DFT results

formula & symmetry & functional & result \\
\hline
PdBiAs$_2$ & No. 12 & r2SCAN & interband contribution to ε$_2$ at 0.5 eV 25; interband contribution to ε$_2$ at 0.75 eV 34; interband contribution to ε$_2$ at 1 eV 28; interband contribution to ε$_2$ at 1.25 eV 31; interband contribution to ε$_2$ at 1.5 eV 26; interband contribution to ε$_2$ at 2 eV 22 \\
SrSi$_2$ & No. 212 & r2SCAN & interband contribution to ε$_2$ at 3 eV 23; interband contribution to ε$_2$ at 5 eV 9.0 \\
Ta$_3$W & No. 71 & r2SCAN & interband contribution to ε$_2$ at 0.5 eV 47; interband contribution to ε$_2$ at 0.75 eV 47; interband contribution to ε$_2$ at 1 eV 43; interband contribution to ε$_2$ at 1.25 eV 23; interband contribution to ε$_2$ at 1.5 eV 14; interband contribution to ε$_2$ at 2 eV 15 \\
ScAu$_4$ZnAl$_2$ & No. 166 & r2SCAN & interband contribution to ε$_2$ at 0.5 eV 91; interband contribution to ε$_2$ at 0.75 eV 66; interband contribution to ε$_2$ at 1 eV 48; interband contribution to ε$_2$ at 1.25 eV 28; interband contribution to ε$_2$ at 1.5 eV 20; interband contribution to ε$_2$ at 2 eV 15 \\
NiPt$_2$Au & No. 99 & r2SCAN & interband contribution to ε$_2$ at 0.5 eV 105; interband contribution to ε$_2$ at 0.75 eV 74; interband contribution to ε$_2$ at 1 eV 52; interband contribution to ε$_2$ at 1.25 eV 38; interband contribution to ε$_2$ at 1.5 eV 27; interband contribution to ε$_2$ at 2 eV 18 \\
Ir$_4$Zn$_5$Ga & No. 12 & r2SCAN & interband contribution to ε$_2$ at 3 eV 11; interband contribution to ε$_2$ at 5 eV 7.2 \\
Pt$_2$Ga$_2$Al & No. 164 & r2SCAN & interband contribution to ε$_2$ at 3 eV 14; interband contribution to ε$_2$ at 5 eV 7.9 \\
URuAl & No. 189 & r2SCAN & interband contribution to ε$_2$ at 3 eV 20; interband contribution to ε$_2$ at 5 eV 9.6 \\
Ba$_2$PdCuAl$_4$ & No. 38 & r2SCAN & interband contribution to ε$_2$ at 3 eV 10; interband contribution to ε$_2$ at 5 eV 5.2 \\
Rh$_7$Al & No. 225 & r2SCAN & interband contribution to ε$_2$ at 3 eV 12; interband contribution to ε$_2$ at 5 eV 5.2 \\
Y$_8$CN$_3$S$_3$ & No. 166 & r2SCAN & interband contribution to ε$_2$ at 0.5 eV 38; interband contribution to ε$_2$ at 0.75 eV 14; interband contribution to ε$_2$ at 1 eV 7.5; interband contribution to ε$_2$ at 1.25 eV 4.8; interband contribution to ε$_2$ at 1.5 eV 3.8; interband contribution to ε$_2$ at 2 eV 4.1 \\
Cu$_6$SnSi & No. 25 & r2SCAN & interband contribution to ε$_2$ at 3 eV 16; interband contribution to ε$_2$ at 5 eV 6.8 \\